[HSE06 ΔSCF on r²SCAN+rVV10 geometries] InGaZnO4 (amorphous, 6.9 surface OH per nm²), surface Ga atom (bonded to 4 O, and to Cl of the adsorbate; 2.0 Å below the adsorbate-free surface's top heavy atom) beside reacted SiCl4 (split into Cl3Si (on O) and Cl (on Ga)), adsorption density 0.86 nm⁻² (remark: its lab check passed, but had no case like this; one small patch, and a learned potential made the glass; the surface is metastable, as it has a lower form; its calibration, in a metal, may not carry over; other products may be lower): binding energy Eb of the gallium 2p3/2 level with respect to the vacuum level of the surface without adsorbates (calibrated to one measured line) = 1122.11 eV